With PBEsol on HSE06 geometries, we obtain for S substituting for O (S$_{O}$) in hafnium zirconium oxide (HfZrO$_4$) (Pc) (polar orthorhombic phase, Hf and Zr in alternate (001) planes, charge +1, spin 1/2, on the O site with 2 Hf and 1 Zr at a mean 2.11 Å, about C1 symmetry, nucleus: O with 2 Hf at 2.05 to 2.26 Å and 1 Zr at 2.17 Å, 2.74 Å from the atom with the most spin) (remark: this charge is never the stable one) an isotropic hyperfine parameter a for ¹⁷O of -20.4 MHz, a ¹⁷O anisotropic HFCC A$_{aniso}$ (A∥ = A$_{iso}$ + 2A_aniso) of -18.6 MHz, a C$_Q$(¹⁷O) of 1.90 MHz and a ∫(ρ↑ − ρ↓) dV over the atom's Voronoi cell of 0.123 electrons.
With HSE06, we obtain for Y substituting for Ge (Y$_{Ge}$) in α-quartz GeO$_2$ (P3$_1$21) (charge 0, spin 1/2, about C1 symmetry, nucleus: O with 1 Ge at 1.70 Å and 1 Y at 2.08 Å, 2.87 Å from the atom with the most spin) (remark: a lower, rearranged state exists) an isotropic hyperfine parameter a for ¹⁷O of -10.2 MHz, a ¹⁷O anisotropic HFCC A$_{aniso}$ (A∥ = A$_{iso}$ + 2A_aniso) of -8.26 MHz, a C$_Q$(¹⁷O) of -5.80 MHz, an EFG asymmetry (V$_{xx}$ − V$_{yy}$)/V$_{zz}$ of 0.19, a ∫(ρ↑ − ρ↓) dV over the atom's Voronoi cell of 0.047 electrons and a PAW-sphere s spin population of the atom of 0.002 electrons.
Calculations on a Si–Sc defect pair (Si$_{Hf}$–Sc$_{Hf}$) in monoclinic HfO$_2$ (P2$_1$/c) (charge -2, spin 1/2, about C1 symmetry, nucleus: O with 1 Si at 1.68 Å, 1 Hf at 2.09 Å and 1 Sc at 2.15 Å, 1.68 Å from the atom with the most spin) with HSE06 yield an isotropic hyperfine parameter a for ¹⁷O of -33.2 MHz, a ¹⁷O anisotropic HFCC A$_{aniso}$ (A∥ = A$_{iso}$ + 2A_aniso) of -8.59 MHz, a C$_Q$(¹⁷O) of -2.54 MHz, an EFG asymmetry (V$_{xx}$ − V$_{yy}$)/V$_{zz}$ of 0.80, a ∫(ρ↑ − ρ↓) dV over the atom's Voronoi cell of 0.050 electrons and a PAW-sphere s spin population of the atom of 0.004 electrons.
Calculations on Hg substituting for Mg (Hg$_{Mg}$) in B1 MgO (charge -1, spin 1/2, about Oh symmetry, nucleus: O with 6 Mg at 2.08 to 2.13 Å, 4.74 Å from the atom with the most spin, mean of 24 alike) with DD-PBE0 on HSE06 geometries yield an isotropic hyperfine parameter a for ¹⁷O of -3.68 MHz, a ¹⁷O anisotropic HFCC A$_{aniso}$ (A∥ = A$_{iso}$ + 2A_aniso) of -0.20 MHz, a C$_Q$(¹⁷O) of 0.51 MHz and a ∫(ρ↑ − ρ↓) dV over the atom's Voronoi cell of 0.001 electrons.
Calculations on a Sc–La defect pair (Sc$_{Zr}$–La$_{Zr}$) in m-ZrO$_2$ (charge -1, spin 1/2, about C1 symmetry, nucleus: O with 3 Zr at 2.05 to 2.15 Å, 4.91 Å from the atom with the most spin) with HSE06 (remark: this charge is never the stable one) yield an isotropic hyperfine parameter a for ¹⁷O of -2.93 MHz, a ¹⁷O anisotropic HFCC A$_{aniso}$ (A∥ = A$_{iso}$ + 2A_aniso) of -2.69 MHz, a C$_Q$(¹⁷O) of -0.58 MHz, an EFG asymmetry (V$_{xx}$ − V$_{yy}$)/V$_{zz}$ of 0.84, a ∫(ρ↑ − ρ↓) dV over the atom's Voronoi cell of 0.015 electrons and a site-projected net spin of p character (PAW sphere) of 0.013 electrons.
With HSE06, we obtain for a Ge–Fe defect pair (Ge$_{Ga}$–Fe$_{Ga}$) in beta-Ga$_2$O$_3$ (C2/m) (charge +1, spin 5/2, on the Ga site with 4 O at a mean 1.84 Å and the Ga site with 6 O at a mean 2.00 Å, about C1 symmetry, nucleus: O with 3 Ga at 1.87 to 2.09 Å and 1 Fe at 2.05 Å, 2.05 Å from the atom with the most spin) an isotropic hyperfine parameter a for ¹⁷O of -9.98 MHz, a ¹⁷O anisotropic HFCC A$_{aniso}$ (A∥ = A$_{iso}$ + 2A_aniso) of -2.87 MHz, a C$_Q$(¹⁷O) of -2.60 MHz, an EFG asymmetry (V$_{xx}$ − V$_{yy}$)/V$_{zz}$ of 0.35, a ∫(ρ↑ − ρ↓) dV over the atom's Voronoi cell of 0.088 electrons and a PAW-sphere s spin population of the atom of 0.006 electrons.
Calculations on F on O's site next to N on O's site in cubic Y2O3 (Ia-3) (charge +1, spin 1/2, about C1 symmetry, nucleus: O with 4 Y at 2.25 to 2.36 Å, 2.99 Å from the atom with the most spin) with DD-PBE0 on HSE06 geometries yield an isotropic hyperfine parameter a for ¹⁷O of -2.75 MHz, a ¹⁷O anisotropic HFCC A$_{aniso}$ (A∥ = A$_{iso}$ + 2A_aniso) of -2.45 MHz, a C$_Q$(¹⁷O) of -0.64 MHz and a ∫(ρ↑ − ρ↓) dV over the atom's Voronoi cell of 0.013 electrons.
Calculations on a vacancy–Y defect pair (V$_{O}$–Y$_{Al}$) in alpha-Al$_2$O$_3$ (R$\bar{3}$c) (charge -1, spin 1/2, about C1 symmetry, nucleus: O with 4 Al at 1.84 to 2.05 Å, 2.99 Å from the atom with the most spin) with HSE06 yield an isotropic hyperfine parameter a for ¹⁷O of -56.4 MHz, a ¹⁷O anisotropic HFCC A$_{aniso}$ (A∥ = A$_{iso}$ + 2A_aniso) of -5.02 MHz, a C$_Q$(¹⁷O) of 2.59 MHz, an EFG asymmetry (V$_{xx}$ − V$_{yy}$)/V$_{zz}$ of 0.43, a ∫(ρ↑ − ρ↓) dV over the atom's Voronoi cell of 0.042 electrons and a PAW-sphere s spin population of the atom of 0.006 electrons.